We ran RPBE on LaNiSi (100) in I4_1md (10.5 Å slab) and found that its computed band gap is 0.00 eV. Measurements on bulk LaNiSi (I41md) find a band gap of 0 eV (a metal, no gap).
When epsilon-Cu3Sn (100) in Pmmn (4.3 Å slab) is calculated with r²SCAN+rVV10, the workfunction is 4.65 eV.
We ran PBEsol+D3 on a 2D form of SiH in P-3m1 (4-layer) and found that its computed direct band gap is 2.196 eV.
When the (100) surface of InGa2As3 in Imm2 (8.1 Å film) is calculated with PET-MAD-S 1.6+D3(BJ) (machine-learned potential), the surface energy γ is 0.74 J/m2.